Simulation summary

compound & space group & case & method & remark & result \\
\hline
In5N2PAs2 & R3m & - & rVV10 & doubtful: it includes the strain energy of another functional's geometry & ΔH$_f$ 0.09 eV/atom \\
AgPtSrGe$_2$ & I-4m2, no. 119 & - & MN15-L & - & N(E) within ~0.2 eV of E$_F$ 0.461 states/eV per atom \\
AgPt$_2$Zr & I4/mmm, no. 139 & - & GGA-PBEsol & - & direction-averaged ρλ 14.90 10⁻¹⁶ Ω m²; bulk resistivity × MFP, basal plane 18.29 10⁻¹⁶ Ω m²; c-axis resistivity–mean free path product 10.88 10⁻¹⁶ Ω m²; Poisson's ratio ν$_H$ in the Hill approximation 0.319; isotropic aggregate V$_P$ 4.631 km s⁻¹; transverse wave speed c$_T$ in a polycrystalline solid 2.389 km s⁻¹ \\
Sn4PbS2Se3 & Imm2 & at 2 GPa & HSE & - & atomic volume 25.6 Å^3/atom \\